| Crystal | Symmetry | Case | Functional | Remark | Result | experiment |
|---|---|---|---|---|---|---|
| W | Im-3m | - | PBEsol | - | bulk modulus B 326 GPa | bulk modulus 311 GPa (bcc) |
| cubic ZnTe | - | - | PBEsol | - | calculated minimum direct band gap 1.267 eV | band gap 2.26 eV (bulk) |
| SrMoSe4 | I41/a | - | PET-OMAD-S (machine-learned potential) | - | GH 8.75 GPa; Young's modulus E in the Hill approximation 24.15 GPa; C11 50.45 GPa; C12 28.66 GPa; C13 25.90 GPa; C33 42.14 GPa | - |
| cubic Pd | Fm-3m | +2.25% biaxial strain in the (001) plane | PBEsol | - | product of resistivity and electron mean free path in the ab plane 4.067 10⁻¹⁶ Ω m²; bulk resistivity × MFP, c direction 4.107 10⁻¹⁶ Ω m²; strain-induced change in total energy 4.759 meV per atom; avg. in-plane stress (+ = tension) 2.218 GPa | - |
| hexagonal calcium copper nitride CaCuN | P63/mmc | - | PBEsol | - | C44 53.14 GPa; Hill-averaged Poisson ratio 0.290; longitudinal sound velocity vl (polycrystalline) 5.983 km/s; polycrystalline shear wave velocity 3.252 km/s; elastic-constant Debye temperature TD 459.2 K | - |
| tetragonal CdSO4 | I-4 | - | PET-OMAD-S (machine-learned potential) | - | GH 6.73 GPa; Young's modulus E in the Hill approximation 17.81 GPa; C11 35.40 GPa; C12 8.80 GPa; C13 13.89 GPa; C33 16.39 GPa | - |
| trigonal CaAlSiH | P3m1 | - | PBEsol | without LO-TO splitting | highest Γ-point phonon frequency 1186 cm⁻¹ | - |
| trigonal Pb2CdSTe2 | P-3m1 | - | LDA | doubtful: it includes the strain energy of another functional's geometry | enthalpy of formation -0.39 eV/atom | - |